Computed values

According to DFT (PBEsol), MnFe<sub>2</sub>PdCo<sub>2</sub> intermetallic (P4mm) (remark: doubtful: it relaxed to a cell whose proportions differ from the given one's by over 8%) has a net magnetic moment μ of 2.1 μB/atom.
At the LAK level, the hafnium tin oxide HfSnO<sub>4</sub> (P4/nmm) shows a conduction-band effective mass of 0.28 m_0.
At the OFR2 level, Ta<sub>4</sub>Al<sub>2</sub>CN (P-31m) shows an electronic density of states near the Fermi level (within about 0.4 eV) of 0.356 states/eV per atom.
At the DFT-LDA level, PuAl<sub>3</sub> intermetallic (Pm-3m) shows a volume per atom of 18 Å³ per atom.
At the r2SCAN meta-GGA level, MnRhCoAl (F-43m) shows an E<sub>form</sub> of -0.6 eV atom⁻¹.
According to HSE06 hybrid DFT, Pd<sub>4</sub>Ag<sub>2</sub>MgZn intermetallic (P4/mmm) has a K<sub>0</sub> of 119 GPa.
At the DD-r²SCANH level, C<sub>14</sub>H<sub>24</sub>N<sub>2</sub>NiO<sub>15</sub>P<sub>4</sub> (C2/c) (at 2 GPa) shows a computed E<sub>g</sub> of 5.3 eV.
According to r²SCAN+rVV10, the yttrium chromium aluminum oxide YCr<sub>2</sub>AlO<sub>6</sub> (R3) (R3 ordering, 62% unlike pairs) (remark: not the ground state) has a volume per atom of 10 Å³ per atom.